| formula | symmetry | system | method | remark | result |
|---|---|---|---|---|---|
| TaIr | Pmma, orthorhombic | substitutional Pb on the Ir site (Pb_Ir) (site 2 of 2), 1 of 12 replaced | HSE06 | - | DOS within ~0.4 eV of EF 0.586 states/eV per atom |
| Al₃GaSe₆ | Cm, monoclinic | - | PET-MAD-S 1.6 (machine-learned potential) | - | formation enthalpy -0.92 eV atom⁻¹ |
| Ti2Sn2SSe7 | P3m1 | neutral Se vacancy (site 3 of 7), 36-atom cell, from the pure elements | r2SCAN+D3(BJ)+SOC | doubtful: it includes the strain energy of another functional's geometry | energy of formation 1.52 eV |
| Cs₂Ni₃S₄(1 1 0) surface | Fmmm, orthorhombic | film thickness 10.1 Å | r2SCAN | - | nearest-neighbor distance averaged over all atoms 2.441 Å; z_max − z_min of the slab's atomic positions 8.358 Å; closest atom–atom distance 2.093 Å |
| W8Cr | I4/mmm | (100) surface, 9.4 Å film | PET-OMat-S (machine-learned potential) | - | E_surf 3.71 J m-2 |
| PtAu₄Ag | Cmc2₁, orthorhombic | neutral antisite Ag on the Au sublattice (Ag_Au) (next to 3 Ag, 7 Au and 2 Pt), 36-site supercell | rev-vdW-DF2 | - | DOS within ~0.4 eV of EF 0.362 states/eV per atom |
| VSn₂ | I4/mcm, tetragonal | - | HSE12s | - | calculated E_gap 0.00 eV |
| Ta8CrCo15 | R-3m | - | PBEsol | doubtful | maximum atom-resolved spin moment 0.124 μ_B |
| Tl₂HgSe₂ | P2₁/c, monoclinic | neutral Hg interstitial (Hgᵢ), 30-atom supercell, referenced to the pure elements | r2SCAN | - | energy of formation 1.02 eV |
| Pt3Ge2 | Cmcm | Re substituting for Pt (10-fold site), 1 in 18 | r2SCAN | - | substitutional energy 1.87 eV |
| NaAgZnSnS₄ | I4̄, tetragonal | - | MACE-MPA-0+D3(BJ) (machine-learned potential) | - | Hill shear modulus 11.18 GPa; Young's modulus (Voigt–Reuss–Hill average) 31.21 GPa; max. Γ phonon freq. (computed cell) 324.3 cm⁻¹; enthalpy of mixing ΔH_mix from the I4̄2m end members Ag₂ZnSnS₄ and Na₂ZnSnS₄ -1.022 meV atom⁻¹; ν (Hill average) 0.396; polycrystalline longitudinal elastic wave velocity vl 4.067 km/s |
| Ba₂PdAg₃Sb₄ | P4̄m2, tetragonal | neutral Ag interstitial (Agᵢ), 30-atom supercell, referenced to the pure elements | PBEsol | - | energy of formation 0.93 eV |
| orthorhombic platinum silicide | Pnma, orthorhombic | substitutional Zr on the Pt site (Zr_Pt), 25% Zr-doped | rev-vdW-DF2 | - | DOS within ~0.4 eV of EF 0.483 states/eV per atom |
| Ba₄GeP | Fddd, orthorhombic | neutral vacant Ge site (Va_Ge), 24-site supercell | vdW-DF2 | - | DOS within ~0.4 eV of EF 0.787 states/eV per atom |
| LaZrCo₁₀ | Pmmm, orthorhombic | neutral vacant Co site (Va_Co) (site 1 of 5), 24-site supercell | PBEsol | - | DOS within ~0.4 eV of EF 1.358 states/eV per atom; spin polarization around the Fermi energy -61.48 %; net magnetic moment of the simulation cell (spin only) 24.81 μ_B; maximum atom-resolved spin moment 1.516 μ_B |
| MoAl(1 0 0) surface | P4/nmm, tetragonal | film thickness 8.0 Å | WC | doubtful: it includes the strain energy of another functional's geometry | E_surf 2.78 J m-2 |